Computed values

With rev-vdW-DF2, we obtain for cubic MoFeGe (F-43m) a density of 8.52 g/cm³, an energy above competing phases of -62 meV/atom and a states at Fermi level of 0.04 per eV per atom.
Calculations on rhombohedral SnBi8Se (R3m) with r²SCAN+rVV10 yield a density of 9.16 g/cm³, an energy above competing phases of 29 meV/atom, a cohesive energy of 2.72 eV/atom and a states at Fermi level of 0.08 per eV per atom.
Calculations on TiPt2Zn (Fm-3m) with r2SCAN yield a density of 13.98 g/cm³, an energy above competing phases of 88 meV/atom, a cohesive energy of 5.20 eV/atom and a states at Fermi level of 0.59 per eV per atom.
With r2SCAN, we obtain for orthorhombic CaTiO3 a density of 4.05 g/cm³, an energy above competing phases of -32 meV/atom and a cohesive energy of 6.51 eV/atom. Experimentally, it has a density of 4.05 g/cm³ (perovskite, synthetic).
With r²SCAN+U, we obtain for Li3UF6 (C2/m) a density of 5.79 g/cm³ and an energy above competing phases of 40 meV/atom.
Calculations on hexagonal Hf2NbHgB4 (P-6m2) with r2SCAN yield a density of 11.58 g/cm³, an energy above competing phases of 78 meV/atom, a cohesive energy of 6.31 eV/atom and a states at Fermi level of 0.22 per eV per atom.
Calculations on Na8LiSr(CN2)5(N3) (P4/mmm) with r2SCAN yield a density of 2.24 g/cm³ and a cohesive energy of 4.57 eV/atom.
With r2SCAN, we obtain for Fe2Ni (P-3m1) a density of 8.23 g/cm³, an energy above competing phases of 81 meV/atom, a cohesive energy of 4.66 eV/atom and a states at Fermi level of 0.98 per eV per atom.
Calculations on Ba3Ta4O12 (Im-3m) with r2SCAN yield a density of 8.33 g/cm³, an energy above competing phases of 26 meV/atom, a cohesive energy of 7.00 eV/atom and a states at Fermi level of 0.18 per eV per atom.
Calculations on tetragonal Pd5Zn2In2 (P4/mmm) with r2SCAN yield a density of 10.55 g/cm³, an energy above competing phases of 51 meV/atom, a cohesive energy of 3.68 eV/atom and a states at Fermi level of 0.27 per eV per atom.
With r2SCAN, we obtain for Be9O6N2 (P63/mmc) a density of 2.91 g/cm³, an energy above competing phases of 35 meV/atom and a cohesive energy of 6.00 eV/atom.
With HSE06, we obtain for trigonal In2S (P-3m1) a density of 5.59 g/cm³ and an energy above competing phases of 130 meV/atom. As measured, In2S (phase not stated) has a density of 5.9 g/cm³.
Calculations on tetragonal SrPt3Si (P4mm) with PBEsol yield a density of 12.72 g/cm³, an energy above competing phases of -1 meV/atom and a states at Fermi level of 0.19 per eV per atom.
With r2SCAN, we obtain for trigonal Sc4MgB4ON2 (P3m1) a density of 3.73 g/cm³, an energy above competing phases of 55 meV/atom, a cohesive energy of 6.20 eV/atom and a states at Fermi level of 0.16 per eV per atom.
With r²SCAN+U+rVV10, we obtain for monoclinic TiV2O7 (Cc) a density of 2.91 g/cm³ and an energy above competing phases of 12 meV/atom.
With r²SCAN+rVV10, we obtain for tetragonal Al5Se8 (P-4) a density of 3.96 g/cm³, an energy above competing phases of 92 meV/atom, a cohesive energy of 3.97 eV/atom and a states at Fermi level of 0.42 per eV per atom.
Calculations on hexagonal ThIrSb (P-62m) with r2SCAN yield a density of 13.01 g/cm³, an energy above competing phases of 165 meV/atom, a cohesive energy of 6.09 eV/atom and a states at Fermi level of 0.50 per eV per atom.
With r²SCAN+rVV10, we obtain for tetragonal Ba7(O2)8 (I4/mmm) a density of 5.14 g/cm³, an energy above competing phases of 75 meV/atom, a cohesive energy of 4.57 eV/atom and a states at Fermi level of 0.51 per eV per atom.
Calculations on TlBaAlTa2Si2O12 (P212121) with r2SCAN yield a density of 6.12 g/cm³, an energy above competing phases of 50 meV/atom and a cohesive energy of 6.53 eV/atom.
Calculations on orthorhombic CdSbAs (I212121) with r²SCAN+rVV10 yield a density of 6.19 g/cm³, an energy above competing phases of 9 meV/atom and a cohesive energy of 2.48 eV/atom.
With r2SCAN, we obtain for trigonal AlGe2Si2As (P3m1) a density of 3.84 g/cm³, an energy above competing phases of 36 meV/atom and a cohesive energy of 4.10 eV/atom.
With r2SCAN, we obtain for ThSi2-type BaGe2 a density of 5.54 g/cm³, an energy above competing phases of 49 meV/atom, a cohesive energy of 3.84 eV/atom and a states at Fermi level of 0.37 per eV per atom. Experimentally, it has a density of 5.6 g/cm³ (alpha-ThSi2 type, high-pressure phase, measured density).
With r2SCAN, we obtain for orthorhombic Ba3BN3 (Cmcm) a density of 5.25 g/cm³ and a cohesive energy of 4.82 eV/atom.
Calculations on ScIr2Al (Fm-3m) with PBEsol yield a density of 12.89 g/cm³, an energy above competing phases of -10 meV/atom and a states at Fermi level of 0.06 per eV per atom.